Calculated properties

An atomically thin sheet of Ga₂SeS (uniaxial strain ε_xx = +1%, x ∥ shortest lattice vector) was studied in revTPSS, where its conduction-band effective mass equals 0.20 m0.

Within DFT (PBE), the cobalt tungsten chromium oxide Co₂WCrO₈ (space group P2, no. 3) is found to have a net magnetization of 0.17 μ_B/atom.

An atomically thin sheet of Sb₂S₃ (antimony(III) sulfide) (at the lattice parameters of Sb₂Se₃) was studied in r2SCAN meta-GGA, where its ionization potential equals 5.52 eV.

Within DFT (PBEsol), the strontium aluminum zirconium oxide SrAl₂ZrO₆ (space group I4̄2m, no. 121) is found to have a harmonic mean of the directional hole effective masses of 0.969 m0.

monoclinic dirubidium molybdate was studied in DFT (PBEsol), where its min. Rb–1NN distance equals 2.804 Å and its distance from Rb to its farthest first-shell neighbor equals 3.274 Å.

Within DFT (PBEsol), fluorite-type erbium dihydride (remark: without LO-TO splitting) is found to have a highest phonon wavenumber at q = 0 (without LO–TO splitting) of 1108 cm-1.

Within SevenNet-l3i5 (machine-learned potential), HfTi₂CN₂ (space group I4/mmm, no. 139) is found to have an E_form of -1.44 eV per atom.

Within DFT (PBE), the titanium iridium oxide TiIrO₄ (space group I4̄m2, no. 119) (-1% strain applied along the [110] axis) is found to have an a of 3.855 Å, a unit-cell edge length c of 9.871 Å, a theoretical density of 6.885 g/cm³, an average nearest-neighbour interatomic distance of 1.976 Å, a min. Ir–1NN distance of 1.979 Å and a distance from Ir to its farthest first-shell neighbor of 2.049 Å.

the cadmium zinc fluoride CdZnF₄ (space group Cmmm, no. 65) (pressure: 3 GPa) was studied in PET-MAD-S 1.6+D3(BJ) (machine-learned potential), where its lowest zone-center optical phonon frequency (negative if imaginary) equals -57.52 cm-1.

the barium manganese phosphide BaMn₈P₄ (space group C2/m, no. 12) was studied in DFT (PBE), where its maximum local spin moment equals 2.570 μ_B.

Within PBE+D3(BJ), the indium gallium aluminum selenide In₃Ga₄AlSe₈ (space group P3m1, no. 156) is found to have an E_form of -0.52 eV per atom.

Within PET-OMat-S (machine-learned potential), FePd₂Pt intermetallic (space group Pmmm, no. 47) is found to have a bulk elastic modulus of 107 GPa.

Co₃Pd intermetallic (space group Imm2, no. 44) (ferromagnetic) was studied in DFT (PBEsol), where its volume equals 11.6 Å³ per atom.

InAlO3 (space group R3c) was studied in DFT (PBEsol), where its volume equals 10.2 Å³ per atom.

the lanthanum bismuth vanadium oxide LaBiV₂O₈ (space group I4̄m2, no. 119) was studied in r2SCAN meta-GGA (remark: doubtful), where its conduction-band effective mass equals 1.63 m0.

AlInNSb (space group P4̄m2, no. 115) was studied in TPSS, where its volume equals 20.7 Å³ per atom.